Computed values

At the GFN1-xTB (tight binding) level, B₄NP₃ (space group Imm2, No. 44) (remark: without LO-TO splitting) shows a highest-frequency Γ mode without LO–TO splitting of 1084 cm⁻¹.

At the DFT-r2SCAN level, Al₂B₄N₃P₃ (space group C222, No. 21) (remark: without LO-TO splitting) shows a highest-frequency Γ mode without LO–TO splitting of 903 cm⁻¹.

At the PET-OMAD-S (machine-learned potential) level, hcp metallic silver (remark: without LO-TO splitting) shows a highest-frequency Γ mode without LO–TO splitting of 171 cm⁻¹.

At the SevenNet-l3i5 (machine-learned potential) level, ordered MnCdS₀.₅Se₁.₅ (space group R3m, No. 160) (remark: not the ground state; without LO-TO splitting) shows a highest-frequency Γ mode without LO–TO splitting of 226 cm⁻¹.

At the PET-MAD-S 1.6 (machine-learned potential) level, C49 hafnium digermanide (-1.5% biaxial strain in the (001) plane) (remark: without LO-TO splitting) shows a highest-frequency Γ mode without LO–TO splitting of 245 cm⁻¹.

According to DFT-r2SCAN, C₃Si₂ (space group I4̄m2, No. 119) (at 10 GPa) (remark: without LO-TO splitting) has a highest-frequency Γ mode without LO–TO splitting of 1067 cm⁻¹.

According to DFT-r2SCAN, AuCdCuGeS₃Te (space group P1, No. 1) (at 1 GPa) (remark: without LO-TO splitting) has a highest-frequency Γ mode without LO–TO splitting of 363 cm⁻¹.

According to PET-OMat-S (machine-learned potential), intermetallic MgNb₂Ru₃ (space group P4/mmm, No. 123) (remark: without LO-TO splitting) has a highest-frequency Γ mode without LO–TO splitting of 335 cm⁻¹.

According to DFT-PBEsol, Y2Se3 (space group C2/m) (remark: without LO-TO splitting) has a highest-frequency Γ mode without LO–TO splitting of 222 cm⁻¹.

According to PET-OMat-S (machine-learned potential), L12 CrPt3 (space group Pm-3m) (+2.25% biaxial strain in the (110) plane, other dimensions held) (remark: without LO-TO splitting) has a highest-frequency Γ mode without LO–TO splitting of 181 cm⁻¹.

At the DFT-PBEsol level, ordered Mg₀.₅Cd₀.₂₅Zn₀.₂₅O (space group Amm2, No. 38) (remark: without LO-TO splitting) shows a highest-frequency Γ mode without LO–TO splitting of 568 cm⁻¹.

At the DFT-HSE06 level, intermetallic VNi (space group Cmmm, No. 65) (remark: doubtful: it relaxed to a cell whose proportions differ from the given one's by over 8%; without LO-TO splitting) shows a highest-frequency Γ mode without LO–TO splitting of 310 cm⁻¹.